Task: estimate the DFT (r2SCAN) result for Dy2O2(SO4) (dysprosium oxysulfate) (C2/c) (remark: 4f moments left out).
Answer: magnetic moment 0.00 μB per atom

Q: What does DFT (r2SCAN) give for intermetallic Co6InGa5 (P-3m1)?
A: The magnetic moment is 0.00 μB per atom.

Task: estimate the DFT (r2SCAN) result for intermetallic AgZnGa (P3m1).
Answer: magnetic moment 0.00 μB per atom

Task: estimate the DFT (r2SCAN) result for double perovskite La2MnTiO6.
Answer: magnetic moment 0.00 μB per atom